First-principles data

r²SCAN+rVV10 gives the reaction Ru(tmm)(CO)3 → Ru(tmm)(CO)2* + CO* (Ru(tmm)(CO)3 = tricarbonyl(trimethylenemethane)ruthenium) at a full inhibitor layer of trimethylamine (bound by NMe3 → C3H8N* + ½ H2; 3.2 per nm²) on bare Ru(0001) (1.57 nm² cell) (remark: not checked against measurements; other bonds change too; the inhibitors move aside, over an unknown barrier) an energy change of reaction from isolated reactants to adsorbed products of -1.98 eV. r²SCAN+rVV10//rev-vdW-DF2 predicts that the loss of one Cl atom from adsorbed Al(CH₃)Cl₂ to the Al/Co-terminated CoAl(110) surface, leaving Al(CH₃)Cl* and Cl* (remark: this method puts whole depositions too far uphill; the slab's lower magnetic state isn't used) has an energy change of the surface reaction, each species adsorbed on its own of -0.65 eV. PBE0-D3(BJ)//ωB97X-D3(BJ) predicts that the dipolar dissociation (DD) channel e⁻ + AuCl(NH₃) → Cl⁻ + [Au(NH₃)]⁺ + e⁻ (gas phase) (remark: not checked against measurements) has a thermodynamic threshold energy at 0 K of 7.63 eV. r²SCAN predicts that SiC in P63mc (4H polytype, in shear on (10-10) along [-12-10], other stresses relaxed) has a stored elastic energy under 1.4% shear deformation of 1.3 meV atom⁻¹, a stored elastic energy under 3.5% shear deformation of 8.2 meV atom⁻¹, a stored elastic energy under 7% shear deformation of 32.7 meV atom⁻¹, a stored elastic energy under 10.5% shear deformation of 72.4 meV atom⁻¹, a stored elastic energy under 14% shear deformation of 126.1 meV atom⁻¹ and a stored elastic energy under 17.5% shear deformation of 192.1 meV atom⁻¹. r²SCAN gives regular bond between two silicon atoms near the Si(001)/Si₄O₅N₂ interface (0.1 Å into the amorphous Si4O5N2 from interface 2, total charge 0, reaction: among the atoms of Si-Si + H2O, a step that breaks Si-Si and O-H and forms Si-H, Si-O and Si-H) (remark: one path at one site in one model; not checked against measurements) an energy change of the reaction (products minus reactants) of 1.38 eV. harmonic transition-state theory on RPBE//rev-vdW-DF2 gives CCHCHC(a) → 2 CHC(a) over the Al/Ni-terminated NiAl(110) facet a log₁₀ of the forward rate constant kf (s⁻¹) at 200 °C of -2.7, a log₁₀ of the forward rate constant kf (s⁻¹) at 300 °C of 0.0, a log₁₀ of the forward rate constant kf (s⁻¹) at 400 °C of 2.0 and a log10 of the reverse rate constant in s⁻¹ at 300 °C, per site at unit coverages of 5.3. rev-vdW-DF2 gives a pseudomorphic Re film on Ti(0001) (remark: the same calculation in r2SCAN+rVV10 missed its lab check on wetting; the slab's magnetism may be an artefact) a ΔEf (ML 1) per atom vs. unstrained bulk metal, negative for wetting of 0.25 eV, an energy change per atom on transferring metal from its unstrained bulk to monolayer 2 of 0.26 eV, a formation energy of the first monolayer per unit area, from the bulk metal and the bare substrate of 0.55 J/m^2, an average energy per atom to desorb the whole first monolayer as free atoms of 7.83 eV and an energy per film atom to move the first monolayer from on top of the substrate to just below its top layer of -0.60 eV. RPBE//r²SCAN+rVV10 predicts that the etch step *AlCl2 + *Cl → AlCl3(g) (the Al is an adatom, and takes Cl from the terrace) on RuAl(110) with 1.0 Cl per nm² on its terrace (1.00 nm² slab cell) (remark: not checked against measurements; its electronic state is in doubt; r2SCAN+rVV10's magnetism here may be an artefact) has an overall reaction energy to the desorbed products of 1.23 eV, a reaction energy with the products still adsorbed of 0.08 eV and a reaction energy of the product desorption step of 1.15 eV. B2GP-PLYP-D3(BJ)//ωB97X-D3(BJ) gives the gas-phase dissociative ionization e⁻ + GeCl(NH2)3 → GeCl(NH2)2⁺ + NH2 + 2 e⁻ (remark: not checked against measurements) a thermodynamic threshold energy at 0 K of 10.48 eV. scalar-relativistic Hartree-Fock predicts that an isolated neutral Si–Sc atom pair (different orbitals for different spins, lowest state found) (remark: unlike r2SCAN's) has an excess of α over β electrons at an interatomic distance of 1 Å of 3, an excess of α over β electrons at an interatomic distance of 1.8 Å of 3 and an excess of α over β electrons at an interatomic distance of 2 Å of 3. rev-vdW-DF2 with HSE06 band edges gives interstitial Mo in CuAu-ordered GaAlAs2 in P-4m2 (an ordered alloy, with the pure elements as reservoirs) (remark: a lower state may be missing; not checked against measurements) a midgap formation energy of 3.27 eV and a lowest-formation-energy charge state at midgap of 0.00 e. HSE06 on r²SCAN+rVV10 geometries predicts that the 180° domain wall on the (213̄0) plane in wurtzite LiI (IDB* inversion domain boundary, kinks every 2½ unit cells, wall step by motion of these kinks, biaxial strain of +3% normal to the c axis) (remark: not checked against measurements; small changes of the gap are unreliable) has a calculated bandgap (of a single domain, on the supercell's k-mesh) of 5.17 eV, a calculated bandgap (with the walls, on the supercell's k-mesh) of 5.16 eV, a ΔEv (relative to single domain) of 0.02 eV and a ΔE_CBM (vs. single domain) of 0.00 eV.